First-principles data

- the reaction N2H4* → 2 NH2* on Ru(0001) precovered with 1.3 PhEt per nm², 1.59 nm² cell, PhEt: ethylbenzene: harmonic transition-state theory on rev-vdW-DF2 (remark: this method missed its lab check on clean surfaces' barriers) log10 of the forward rate coefficient in s⁻¹ at 200 °C 10.6, log10 of the forward rate coefficient in s⁻¹ at 300 °C 11.1, log10 of the forward rate coefficient in s⁻¹ at 400 °C 11.4, base-10 logarithm of the per-site reverse rate constant in s⁻¹ at 300 °C and unit coverages -4.6
- BF* + * → B* + F* on Mo(111), with * a surface site: harmonic transition-state theory on rev-vdW-DF2 (remark: this method missed its lab check on barriers) log10 of the forward rate coefficient in s⁻¹ at 200 °C 5.1, log10 of the forward rate coefficient in s⁻¹ at 300 °C 6.3, log10 of the forward rate coefficient in s⁻¹ at 400 °C 7.2, base-10 logarithm of the per-site reverse rate constant in s⁻¹ at 300 °C and unit coverages 5.2